First-principles data

Within r²SCAN, a neutral As vacancy (site 1 of 3) in In4AlN2As3 (space group P1) (30-atom cell, from the pure elements) is found to have a formation energy of 1.00 eV.